formula; symmetry; system; functional; remark; calculated direct band gap [eV]
FeAsTe; P21/c; (010) face, 12.1 Å slab; LDA; doubtful: the gap is so narrow that the bands may be crossed or inverted; 0.168
KTiPSe5; C2/m; (110) surface, 13.5 Å film; HSE06; -; 1.901
Al2BPAs2; P3m1; -; PBEsol; -; 0.329
K2CuCoH6; -; thin (11-20)-oriented layer, about 11 Å thick, orientation given in the ordered crystal's axes, with bromine in place of the outermost hydrogen; HISS; -; 2.165
Ag2GeO3; Cmc21; (100) surface, 4.8 Å film; HSE06; -; 2.645
Cd2HgS2Se; Imm2; (010) face, 6.3 Å slab; PBEsol; -; 1.198
PbBiO2F; P21/m; (010) surface, 7.7 Å film; r2SCAN; -; 3.323
ordered Mg0.5Zn0.5Te; I-42d; (110) face, 6.7 Å slab; HSE06; -; 2.911